First-principles data

| Crystal | System | Functional | Remark | Log10 of the rate constant of crossing the barrier in s⁻¹ (from the adsorbed state, 800 °C) | Log10 of the rate constant of crossing the barrier in s⁻¹ (from the adsorbed state, 1000 °C) |
|---|---|---|---|---|---|
| (2×1)-reconstructed Si(001) slab with the remaining surface sites capped by Cl atoms | reaction SiH3Cl(g) → SiH3* + Cl* (dissociative adsorption) at the two atoms of one dimer (bare Si and bare Si), simulation cell of area 2.36 nm² | transition-state theory on r2SCAN+rVV10 | this method missed its lab check on barriers | 11.2 | 11.4 |